PBEsol gives a tellurium atom occupying a bromine lattice site (TeBr) in CsBrF$_6$ [R$\bar{3}$m, No. 166] (substitution level 1/4) a net spin moment of the cell of 1 μB and a largest spin moment on one atom of 0.222 μB. revPBE0 gives a lead atom occupying a bismuth lattice site (PbBi) in FeBi$_2$HfO$_6$ [P2$_1$/c, No. 14] (substitution level 1/8) a net spin moment of the cell of 17 μB and a largest spin moment on one atom of 4.170 μB.